Simulation summary

According to rev-vdW-DF2 with HSE06 band edges, B substituting for O in α-Ga₂O₃ (space group No. 167) (with the pure elements as reservoirs) (remark: not checked against measurements) has a ΔHf (EF = E_VBM + Eg/2) of 1.89 eV and a most stable charge state with the Fermi level at midgap of 3 e. According to ωB97X-D3(BJ), gaseous MoH(OSiH3)(CO)5 has an electric dipole magnitude of 2.14 D. According to ωB97X-D3(BJ), gaseous CHF2CF2CHF2⁻ (doublet, in loosely held pieces, anion of: 1,1,2,2,3,3-hexafluoropropane) (remark: the ion is at best metastable) has a ZPE correction of 1.428 eV. At the DFT-r2SCAN level, N substituting for O in tetragonal HfO₂ (space group No. 137) shows a d_min(N–O), q = +2 of 1.40 Å and a nitrogen displacement from the lattice site in the +2 charge state of 1.26 Å.